{"compound": "monoclinic ZrO2", "space_group": "P21/c", "system": "magnesium–silicon complex (Mg_Zr–Si_Zr), charge -1, spin 1/2, about C1 symmetry, nucleus: O with 2 Zr at 2.09 to 2.15 Å, with the most spin", "method": "HSE06 hybrid DFT", "remark": "this charge is never the stable one", "principal ¹⁷O hyperfine value (smallest in size) [MHz]": 78.6, "principal ¹⁷O hyperfine value (middle in size) [MHz]": 81.0, "principal ¹⁷O hyperfine value (largest in size) [MHz]": -302, "core-polarization part of the isotropic ¹⁷O hyperfine coupling [MHz]": 109}
{"compound": "RuAl (CsCl prototype) with Ru replaced by Mn at the Σ5 [001](210) STGB", "system": "2.51 solute atoms per nm²", "method": "DFT-LDA", "magnetic moment of the Mn solute [μB]": 2.71}
{"compound": "C-type (bixbyite) In2O3(111) without adsorbates", "system": "surface In atom (bonded to 5 O, and to I of the adsorbate; 1.0 Å below the adsorbate-free surface's top heavy atom) beside reacted SiH2I2 (split into H2ISi (on O) and I (on In)), coverage 0.56 per nm²", "method": "r²SCAN ΔSCF on r²SCAN+rVV10 geometries", "remark": "its lab check passed, but had no case like this; its calibration, in a metal, may not carry over; other products may be lower", "core-level In 3d5/2 binding energy (from the vacuum level of the adsorbate-free surface, calibrated to one measured line) [eV]": 449.54}
{"compound": "am-InGaZnO4 with a surface OH concentration of 6.9 per nm²", "system": "C atom (bonded to 2 H, C and Zn; one of 2 alike) of intact adsorbed ZnEt2, coverage 0.43 per nm²", "method": "r²SCAN ΔSCF on r²SCAN+rVV10 geometries", "remark": "its lab check passed, but had no case like this; one small patch, and a learned potential made the glass; the surface is metastable, as it has a lower form", "core-level C 1s binding energy (from the vacuum level of the adsorbate-free surface, calibrated to one measured line) [eV]": 288.22}